First-principles data

| formula | theory | remark | activation barrier from reactants adsorbed at infinite separation [eV] |
|---|---|---|---|
| surface step CH<sub>2</sub>CC* + O* → CHCC* + OH* on the (111) face of molybdenum | rev-vdW-DF2 | this method missed its lab check | 1.26 |
| cyclo[C(CHCH<sub>2</sub>)CHCHCHCHCH]_ad + O_ad → cyclo[C(CHCH)CHCHCHCHCH]_ad + OH_ad on the (10-11) surface of Ru | optB88-vdW//rev-vdW-DF2 | the same calculation in rev-vdW-DF2 missed its lab check | 1.47 |